* Lu3InN4 (space group C2/m), C2/m order with 42% unlike pairs: PET-MAD-S 1.6 (machine-learned potential) atomic volume 13.0 Å3/atom